DFT results

crystal	space group	case	functional	remark	result
NiTiGe half-Heusler	-	-	DFT-r2SCAN	-	average frequency weighted by the Ti partial VDOS 250 cm-1; average frequency weighted by the Ni partial VDOS 227 cm-1; average frequency weighted by the Ge partial VDOS 196 cm-1
NbNaSe2	P63/mmc	-	DFT-r2SCAN	-	1D u_rms(Na) at 298 K 0.117 angstrom; 1D u_rms(Nb) at 298 K 0.069 angstrom; 1D u_rms(Se) at 298 K 0.077 angstrom
RhBO3	R-3c	-	DFT-r2SCAN	-	1D u_rms(Rh) at 298 K 0.045 angstrom; 1D u_rms(B) at 298 K 0.060 angstrom; 1D u_rms(O) at 298 K 0.065 angstrom
Zn3LaAs3	Pnma	for T = 300 K	DFT-r2SCAN	-	frequency at which the normalised accumulated lattice thermal conductivity reaches 50% 38 cm-1; frequency at which the normalised accumulated lattice thermal conductivity reaches 90% 96 cm-1
Li2MgSiO4	P21/c	holes	r2SCAN + spin-orbit coupling	The holes are so heavy that they may hop rather than move in bands, which the calculation assumes	Seebeck coefficient (1e+18 cm⁻³ doping, 600 K) 814 μV/K; Seebeck coefficient (1e+19 cm⁻³ doping, 600 K) 615 μV/K; Seebeck coefficient (1e+20 cm⁻³ doping, 600 K) 417 μV/K; Seebeck coefficient (1e+21 cm⁻³ doping, 600 K) 218 μV/K
SeS	C2	electrons	r2SCAN + spin-orbit coupling	-	highest power factor normalised by the relaxation time at 300 K 13 ×10¹⁰ W/(m K² s); highest power factor normalised by the relaxation time at 600 K 34 ×10¹⁰ W/(m K² s); highest power factor normalised by the relaxation time at 900 K 56 ×10¹⁰ W/(m K² s)
omeiite (OsAs2)	Pnnm	-	DFT-r2SCAN	-	phonon free energy at 50 K 37 meV/atom; phonon free energy at 100 K 35 meV/atom; phonon free energy at 200 K 21 meV/atom; phonon free energy at 298 K -4 meV/atom; phonon free energy at 600 K -121 meV/atom; phonon free energy at 1000 K -336 meV/atom
Na3LiP2O7	C2221	-	DFT-r2SCAN	-	phonon frequency ω of the mode with the highest Raman intensity 1013 cm-1; strongest Raman peak area as % of total spectral area 40; Raman efficiency of the strongest peak 38 ×10⁻⁹ per cm per sr; Raman efficiency (total) 93 ×10⁻⁹ per cm per sr; isotropic average of the electronic dielectric tensor 2.32
Na3BiO(OH)4·2H2O	P-1	conduction electrons	r2SCAN + spin-orbit coupling	-	Seebeck coefficient (1e+18 cm⁻³ doping, 900 K) -715 μV/K; Seebeck coefficient (1e+19 cm⁻³ doping, 900 K) -516 μV/K; Seebeck coefficient (1e+20 cm⁻³ doping, 900 K) -318 μV/K; Seebeck coefficient (1e+21 cm⁻³ doping, 900 K) -114 μV/K
Sn2SrBa3O6	P-3m1	positive charge carriers (holes)	HSE06 + spin-orbit coupling	-	Seebeck coefficient (1e+18 cm⁻³ doping, 300 K) 476 μV/K; Seebeck coefficient (1e+19 cm⁻³ doping, 300 K) 282 μV/K; Seebeck coefficient (1e+20 cm⁻³ doping, 300 K) 115 μV/K; Seebeck coefficient (1e+21 cm⁻³ doping, 300 K) 33 μV/K
InZnYSe3	Cmcm	positive charge carriers (holes)	HSE06 + spin-orbit coupling	-	Seebeck coefficient (1e+18 cm⁻³ doping, 900 K) 630 μV/K; Seebeck coefficient (1e+19 cm⁻³ doping, 900 K) 432 μV/K; Seebeck coefficient (1e+20 cm⁻³ doping, 900 K) 238 μV/K; Seebeck coefficient (1e+21 cm⁻³ doping, 900 K) 78 μV/K
Ba2YOsO6	Fm-3m	-	DFT-HSE06	-	optical dielectric constant 4.74; RI 2.18; double refraction 0.000; sub-bandgap reflectance 0.137; optical polarizability 19.4 Å³ per formula unit
ZnMgS2	Pmc21	positive charge carriers (holes)	r2SCAN + spin-orbit coupling	-	Seebeck coefficient (1e+18 cm⁻³ doping, 900 K) 780 μV/K; Seebeck coefficient (1e+19 cm⁻³ doping, 900 K) 582 μV/K; Seebeck coefficient (1e+20 cm⁻³ doping, 900 K) 385 μV/K; Seebeck coefficient (1e+21 cm⁻³ doping, 900 K) 194 μV/K
InAlTeO6	P-31c	electrons	HSE06 + spin-orbit coupling	-	Seebeck coefficient (1e+18 cm⁻³ doping, 900 K) -486 μV/K; Seebeck coefficient (1e+19 cm⁻³ doping, 900 K) -290 μV/K; Seebeck coefficient (1e+20 cm⁻³ doping, 900 K) -120 μV/K
WBi2O6	P42/mnm	-	r2SCAN + spin-orbit coupling	-	intrinsic a-axis conductivity per unit relaxation time (σa/τ) at T = 900 K 0.00091 ×10¹⁸ per Ω m s; conductivity-to-relaxation-time ratio (undoped, c direction, 900 K) 0.0014 ×10¹⁸ per Ω m s
CaPtTeO6	P312	at 600 K	DFT-r2SCAN	-	κL 6.8 W/(m K); isotopically pure lattice thermal conductivity 6.9 W/(m K); lattice thermal conductivity at a grain size of 100 nm 5.2 W/(m K); phononic thermal diffusivity 2.4 mm²/s; ρc_v 2.90 MJ/(m³ K); heat-capacity-weighted mean anharmonic linewidth relative to frequency (%) 1.6
K2CaThSe4	P2/m	at 300 K	r2SCAN+rVV10	-	median mean free path of heat carriers 19 nm; median group velocity of heat-carrying phonons 1.7 km/s; median relaxation time of heat-carrying phonons 12 ps
Sn2Mg2As3P	C2	-	HSE06 + spin-orbit coupling	-	Seebeck coefficient along the maximum-conductivity direction at zero doping and T = 900 K -442 μV/K; intrinsic S at T = 900 K along the principal axis with the second-largest σ -542 μV/K; intrinsic Seebeck coefficient along the least conductive principal axis at 900 K -596 μV/K
Sn2MgCa3	Ibam	for T = 300 K	DFT-r2SCAN	-	κL 2.1 W/(m K); isotopically pure lattice thermal conductivity 2.1 W/(m K); lattice thermal conductivity at a grain size of 100 nm 1.5 W/(m K); phononic thermal diffusivity 1.6 mm²/s; ρc_v 1.30 MJ/(m³ K); heat-capacity-weighted mean anharmonic linewidth relative to frequency (%) 2.1
NaEr(SO4)2	P21/m	at 300 K	DFT-r2SCAN	-	median group velocity of heat-carrying phonons along the direction of highest thermal conductivity 1.8 km/s; median lifetime of heat-carrying phonons along the direction of highest thermal conductivity 5.3 ps
SnCu2CaS4	I-42m	-	DFT-r2SCAN	signs depend on the cell's orientation	piezoelectric charge constant (d14) -20.8 pC/N; piezoelectric charge constant (d36) -16.3 pC/N
Ru7Ba2O18	P-1	-	DFT-r2SCAN	-	mean onsite force constant of the barium atoms 74 N/m; mean onsite force constant of the ruthenium atoms 485 N/m; mean onsite force constant of the oxygen atoms 207 N/m
NbTaMgO6	P21212	-	DFT-r2SCAN	-	Fröhlich electron-phonon coupling parameter for holes 5.24; stabilisation energy of the hole polaron 450 meV; average ħω_LO 79 meV
InAsS3	Cmc21	-	r2SCAN + spin-orbit coupling	The undoped crystal's own electrons and holes change the coefficient by 10 μV/K or more up to 10¹⁸ per cm³ at 900 K, and the second set's often at heavier doping and lower temperature too. Those values hang on the gap, and on giving electrons and holes the same relaxation time. r2SCAN usually makes a gap too narrow. HSE06 gives these bands a gap of 1.48 eV	undoped electrical conductivity over relaxation time at 600 K 0.00018 ×10¹⁸ per Ω m s; undoped electrical conductivity over relaxation time at 900 K 0.013 ×10¹⁸ per Ω m s